First-principles data

Crystal	Space group	Case	Method	Remark	Result	experiment
La3 Sc1	No. 194	-	LDA	-	theoretical band gap 0.00 eV	-
O3 Sc1 Y1(010) surface	No. 11	3.7 Å film	PBEsol	-	surface energy 1.05 J/m²	-
CsCl-type MgAu(110) surface	-	20.8 Å film	LDA	-	density of states within about 0.2 eV of the Fermi level 0.301 states/eV per atom	-
Bi1 O3 Ru1	No. 161	-	PBE	doubtful	density of states within about 0.4 eV of the Fermi level 0.564 states/eV per atom	-
SrCaMg4	P63mc	(10-10) surface, 11.0 Å film	r²SCAN	-	density of states within about 0.2 eV of the Fermi level 0.807 states/eV per atom	-
eta-Ta2N3	-	-	PBEsol	-	formation energy -1.25 eV per atom	-
Co1 Ni1 Si2(001) surface	No. 4	8.9 Å film	PBE	-	surface energy 1.24 J/m²	-
Ga1 Ge2 Te2 Tl1	No. 160	free-standing 2D crystal, 1 layer	HSE03	-	theoretical band gap 0.19 eV	-
C1 N2 Ta3(010) surface	No. 38	13.8 Å film	LDA	doubtful: it includes the strain energy of another functional's geometry	surface energy 3.67 J/m²	-
In(111) surface	No. 229	18.7 Å film	PBE	doubtful	surface energy 0.27 J/m²	In (phase not stated): mean surface energy 0.674 J/m² (high temperature, printed temperature unit doubtful)
CuCo2S4	Fd-3m	-	RPBE	-	density of states within about 0.4 eV of the Fermi level 0.512 states/eV per atom	-
Ga2AlAsSb2	P3m1	-	r²SCAN	-	lattice constant a 4.252 Å; lattice constant c 10.37 Å	-
PdTa2Se5	Cmcm	sheet, 2 layers	PBE+D3(BJ)	-	density of states within about 0.2 eV of the Fermi level 0.184 states/eV per atom	-
Al3 As1 N1 P1	No. 44	Sn incorporated on the Al sublattice (Sn_{Al}) (site 1 of 3), 1 in 15	r²SCAN	-	lattice constant a 3.670 Å; lattice constant b 3.681 Å; lattice constant c 15.44 Å; mean distance from the doped site to its 4 nearest neighbours 2.499 Å; change in volume per atom 1.839 %	-
Ge2 O6 Ti1	No. 5	-	PBE	-	volume 16.1 Å³ per atom	-
Se4 Sn1 Ti1	No. 156	Ga incorporated on the Sn sublattice (Ga_{Sn}), 1 in 4	rVV10	-	lattice constant a 3.736 Å; lattice constant c 12.15 Å; mean distance from the doped site to its 6 nearest neighbours 2.645 Å; change in volume per atom -2.924 %	-